DFT results

We ran HISS on substitutional N on an O site with added F near the amorphous SiO₂/amorphous InGaZnO₄ interface (1.3 Å from interface 1 on the amorphous InGaZnO₄ side) (remark: one site in one model; includes a wider rearrangement of the stack; a lower state of another sort isn't counted; an unsure charge correction; its depth differs with its charge; not checked against measurements) and found that its Eb(F) at constant q = +5 (vs. free F atom, Eb > 0 means bound) is 2.91 eV and its fluorine binding energy (positive when bound, relative to the free atom) for a midgap Fermi level in amorphous InGaZnO₄ is 4.11 eV.